Computed values

| formula | space group | system | functional | remark | result |
|---|---|---|---|---|---|
| BaGaInS₄ | No. 125 | - | SevenNet-0 (machine-learned potential) | - | bulk modulus 27 GPa |
| half-Heusler HfPtGe | - | uniaxial [001] strain of +1.2% | HSE06 | without LO-TO splitting | ω_max(Γ) 186 cm^-1 |